Formula  Symmetry  Case  Functional  Result
AlB2-type tantalum diboride  -  Au on the Ta site (AuTa), 1 in 24  SOGGA  density of states within about 0.4 eV of the Fermi level 0.303 states/eV per atom
TbNi2Si2  I4/mmm  -  r2SCAN  density of states within about 0.4 eV of the Fermi level 0.733 states/eV per atom; spin polarisation near the Fermi level -27.30 %; largest spin moment on one atom 6.084 μB
HfZrAg  I4mm  Na on the Zr site (NaZr), 1 in 9  r2SCAN  density of states within about 0.4 eV of the Fermi level 0.571 states/eV per atom
ordered PtSe1.6Te0.4  P3m1  neutral Pt monovacancy (VPt) (site 1 of 5), 45-atom cell  r2SCAN+D3(BJ)  density of states within about 0.4 eV of the Fermi level 0.299 states/eV per atom
MnPdNi4  F-43m  -  optB88-vdW  density of states within about 0.4 eV of the Fermi level 1.464 states/eV per atom; spin polarisation near the Fermi level -17.64 %; largest spin moment on one atom 3.607 μB
NbIr(0 0 1)  Pmma  14.5 Å film  r2SCAN  density of states within about 0.4 eV of the Fermi level 0.876 states/eV per atom
Y2Ni2Si  C2/m  -  LAK  density of states within about 0.4 eV of the Fermi level 0.631 states/eV per atom
9R-BaRuO3  R-3m  Bi substituting for Ru (site 1 of 2), 1 in 6  AM05  density of states within about 0.4 eV of the Fermi level 0.571 states/eV per atom